Calculations on Br6 In2 Rb1 Sc1 [R-3, no. 148] with r2SCAN+rVV10 yield a minimum scandium–bromine bond distance d_min of 2.64 Å, a minimum indium–bromine bond distance d_min of 3.16 Å and a minimum rubidium–bromine bond distance d_min of 3.34 Å.

Calculations on Ba3 Sn5 [Fdd2, no. 43] with r2SCAN meta-GGA yield a NN Sn–Sn separation of 2.86 Å and a minimum barium–tin bond distance d_min of 3.65 Å.

Calculations on Er1 Sn2 Zn1 [P4/nmm, no. 129] with r2SCAN meta-GGA yield a minimum zinc–tin bond distance d_min of 2.79 Å, a NN Sn–Sn separation of 3.05 Å and a minimum erbium–tin bond distance d_min of 3.12 Å.

Calculations on GdNiZn [P-62m] with r2SCAN meta-GGA yield a minimum nickel–zinc bond distance d_min of 2.51 Å and a minimum gadolinium–nickel bond distance d_min of 2.83 Å.

Calculations on Al4 Ir5 Zr1 [P4/mmm, no. 123] with r2SCAN meta-GGA yield a minimum iridium–aluminum bond distance d_min of 2.57 Å and a minimum zirconium–iridium bond distance d_min of 2.89 Å.

Calculations on Cd2 Cs4 K2 O1 [C2/m, no. 12] with r2SCAN meta-GGA yield a minimum potassium–oxygen bond distance d_min of 2.66 Å, a minimum cesium–oxygen bond distance d_min of 2.86 Å and a minimum potassium–cadmium bond distance d_min of 3.81 Å.

With r2SCAN meta-GGA, we obtain for Ga1 La1 Ni2 P1 [P4/nmm, no. 129] a minimum nickel–phosphorus bond distance d_min of 2.26 Å, a minimum nickel–gallium bond distance d_min of 2.47 Å and a minimum lanthanum–nickel bond distance d_min of 3.08 Å.

With r2SCAN meta-GGA, we obtain for Au1 Ir2 Sc4 [R-3m, no. 166] a minimum scandium–iridium bond distance d_min of 2.70 Å and a minimum scandium–gold bond distance d_min of 2.86 Å.

With r2SCAN meta-GGA, we obtain for Al2 Cu1 Rh1 [Cmme, no. 67] a NN Al–Al separation of 2.54 Å, a NN Cu–Cu separation of 2.54 Å, a minimum copper–aluminum bond distance d_min of 2.55 Å and a minimum rhodium–aluminum bond distance d_min of 2.55 Å.

Calculations on Au3 Cu2 Pt1 [C2/m, no. 12] with r2SCAN meta-GGA yield a minimum platinum–copper bond distance d_min of 2.57 Å and a minimum copper–gold bond distance d_min of 2.69 Å.

Calculations on C10H12N2O5 [P2_1, no. 4] with r2SCAN+rVV10 yield a minimum hydrogen–oxygen bond distance d_min of 0.98 Å, a minimum hydrogen–nitrogen bond distance d_min of 1.03 Å, a minimum carbon–hydrogen bond distance d_min of 1.08 Å, a minimum carbon–oxygen bond distance d_min of 1.22 Å, a NN C–C separation of 1.36 Å and a minimum carbon–nitrogen bond distance d_min of 1.37 Å.

With r2SCAN meta-GGA, we obtain for B1 K3 N2 [R-3c, no. 167] a minimum boron–nitrogen bond distance d_min of 1.35 Å and a minimum potassium–nitrogen bond distance d_min of 2.86 Å.